Simulation summary

r²SCAN run on trigonal AuPd (P3̄m1) finished: density of states within about 0.2 eV of the Fermi energy = 0.963 states/eV per atom, avg. Fermi velocity v_F = 3.658 10⁵ m/s, direction-averaged ω_p = 5.653 eV, basal-plane Drude plasma energy ħω_p = 5.790 eV, ħω_p,c = 5.369 eV, ρ × λ (directional average) = 9.206 10⁻¹⁶ Ω m²
r²SCAN run on orthorhombic GaPd₂Mg (Cmcm) finished: density of states within about 0.2 eV of the Fermi energy = 0.367 states/eV per atom
LDA (VWN) run on orthorhombic Sn₃Mo₂Sb (Fmm2) finished: density of states within about 0.2 eV of the Fermi energy = 0.525 states/eV per atom
r²SCAN run on tetragonal Sn₄S₅ (I4/m), -1.2% equibiaxial strain in (110) finished: density of states within about 0.2 eV of the Fermi energy = 0.378 states/eV per atom, energy difference ΔE with respect to the unstrained lattice = 2.234 meV/atom, mean in-plane stress σ_∥ (positive = tensile) = -1.234 GPa
PBEsol run on rutile IrO₂, uniaxial strain ε = +1% along [110] finished: density of states within about 0.2 eV of the Fermi energy = 0.481 states/eV per atom, direction-averaged ω_p = 3.906 eV, ρ × λ (directional average) = 11.99 10⁻¹⁶ Ω m², energy difference ΔE with respect to the unstrained lattice = 1.517 meV/atom, uniaxial normal stress (compression negative) = 4.496 GPa
BLYP run on hexagonal SnAgTi (P6₃/mmc) finished: density of states within about 0.2 eV of the Fermi energy = 0.885 states/eV per atom
PBEsol run on ZrCuAl5 (P4/mmm) finished: density of states within about 0.2 eV of the Fermi energy = 0.470 states/eV per atom, Voigt–Reuss–Hill shear modulus = 49.72 GPa, VRH-averaged elastic modulus E = 128.7 GPa, elastic stiffness constant C11 = 190.1 GPa, elastic stiffness constant C12 = 39.08 GPa, elastic stiffness constant C13 = 88.84 GPa
LDA run on tetragonal AlCoMn (P4/nmm) finished: density of states within about 0.2 eV of the Fermi energy = 0.963 states/eV per atom, spin polarisation of the electronic states near the Fermi level = -35.11 %, largest local magnetic moment (spin contribution) = 1.223 μB
r²SCAN run on orthorhombic PdFeMn₂ (Pmm2), pressurized to 4 GPa (remark: doubtful: the cells may be in different spin or electronic states, so their differences needn't come from the stated change) finished: density of states within about 0.2 eV of the Fermi energy = 0.602 states/eV per atom, avg. Fermi velocity v_F = 3.739 10⁵ m/s
LDA run on hexagonal Al₂Rh₃Ba (P6/mmm) finished: density of states within about 0.2 eV of the Fermi energy = 0.382 states/eV per atom
r²SCAN run on ScPd4ZnGa2 (P4/mmm) finished: density of states within about 0.2 eV of the Fermi energy = 0.465 states/eV per atom
HSEsol run on L12 Ni₃Cr (Pm3̄m) finished: density of states within about 0.2 eV of the Fermi energy = 0.416 states/eV per atom, spin polarisation of the electronic states near the Fermi level = 71.66 %, largest local magnetic moment (spin contribution) = 3.502 μB
HSEsol run on tetragonal Ni₂HfP₂ (I4/mmm) finished: density of states within about 0.2 eV of the Fermi energy = 0.159 states/eV per atom, Voigt–Reuss–Hill shear modulus = 82.18 GPa, VRH-averaged elastic modulus E = 219.0 GPa, elastic stiffness constant C11 = 337.6 GPa, elastic stiffness constant C12 = 105.6 GPa, elastic stiffness constant C13 = 189.6 GPa
BEEF-vdW run on tetragonal GaSnCu₂P₄ (I4̄) finished: density of states within about 0.2 eV of the Fermi energy = 0.508 states/eV per atom
PBEsol run on HgP2 (I4122) finished: density of states within about 0.2 eV of the Fermi energy = 0.079 states/eV per atom, Voigt–Reuss–Hill shear modulus = 10.85 GPa, VRH-averaged elastic modulus E = 30.46 GPa, elastic stiffness constant C11 = 61.91 GPa, elastic stiffness constant C12 = 42.65 GPa, elastic stiffness constant C13 = 44.23 GPa
r²SCAN run on tetragonal AlMnCo₂ (P4/mmm) finished: density of states within about 0.2 eV of the Fermi energy = 0.484 states/eV per atom, avg. Fermi velocity v_F = 2.879 10⁵ m/s, spin polarisation of the electronic states near the Fermi level = 49.27 %, largest local magnetic moment (spin contribution) = 3.032 μB
HSE06 run on orthorhombic MoIrRuNb (Pmmm) finished: density of states within about 0.2 eV of the Fermi energy = 0.770 states/eV per atom, avg. Fermi velocity v_F = 6.282 10⁵ m/s, Voigt–Reuss–Hill shear modulus = 114.6 GPa, VRH-averaged elastic modulus E = 305.0 GPa, Poisson's ratio (Voigt–Reuss–Hill average) = 0.331, longitudinal acoustic velocity (polycrystalline average) = 5.821 km/s
OFR2 run on Li3IrO4 (Cmmm) (remark: not the ground state) finished: density of states within about 0.2 eV of the Fermi energy = 0.120 states/eV per atom, spin polarisation of the electronic states near the Fermi level = -57.67 %, largest local magnetic moment (spin contribution) = 1.016 μB
r²SCAN run on tetragonal AgNbZr₂ (P4/mmm) finished: density of states within about 0.2 eV of the Fermi energy = 0.993 states/eV per atom, avg. Fermi velocity v_F = 3.586 10⁵ m/s, direction-averaged ω_p = 4.763 eV, basal-plane Drude plasma energy ħω_p = 4.921 eV, ħω_p,c = 4.430 eV, ρ × λ (directional average) = 9.621 10⁻¹⁶ Ω m²
HSE06 run on cubic InPt₂Y (Fm3̄m), with the lattice vectors of ScPt₂In finished: density of states within about 0.2 eV of the Fermi energy = 0.334 states/eV per atom, avg. Fermi velocity v_F = 9.795 10⁵ m/s
r²SCAN run on hexagonal GaNiTa (P6̄2m) finished: density of states within about 0.2 eV of the Fermi energy = 0.413 states/eV per atom
r2SCAN+D3(BJ) run on hexagonal InZn₂N (P6₃/mmc) finished: density of states within about 0.2 eV of the Fermi energy = 0.351 states/eV per atom
LAK run on C15 NbCr2 (Fd-3m), -1.6% uniaxial strain along [001] finished: density of states within about 0.2 eV of the Fermi energy = 0.909 states/eV per atom, energy difference ΔE with respect to the unstrained lattice = 1.384 meV/atom, uniaxial normal stress (compression negative) = -1.785 GPa
r²SCAN run on rhombohedral Ga₄InP₂Sb₃ (R3m), pressurized to 4 GPa finished: density of states within about 0.2 eV of the Fermi energy = 0.025 states/eV per atom
r2SCAN+SOC run on tetragonal AuNiSr₂N (P4/mmm) finished: density of states within about 0.2 eV of the Fermi energy = 0.490 states/eV per atom
LDA run on CaCd2In (Fm-3m) finished: density of states within about 0.2 eV of the Fermi energy = 0.381 states/eV per atom
LDA run on tetragonal Al₂PtMo₅ (P4̄m2) finished: density of states within about 0.2 eV of the Fermi energy = 0.751 states/eV per atom
TM run on orthorhombic Al₃Pd₄ (Immm) finished: density of states within about 0.2 eV of the Fermi energy = 0.362 states/eV per atom
WC run on hexagonal InNiY (P6̄2m) finished: density of states within about 0.2 eV of the Fermi energy = 0.792 states/eV per atom
PBEsol run on Ba2AgAu4As3 (P-4m2) finished: density of states within about 0.2 eV of the Fermi energy = 0.302 states/eV per atom
LDA run on Ti3Rh (Pm-3m) finished: density of states within about 0.2 eV of the Fermi energy = 1.789 states/eV per atom, avg. Fermi velocity v_F = 2.628 10⁵ m/s
HSEsol run on cubic GaAgSr₂ (Fm3̄m) finished: density of states within about 0.2 eV of the Fermi energy = 0.650 states/eV per atom, avg. Fermi velocity v_F = 5.380 10⁵ m/s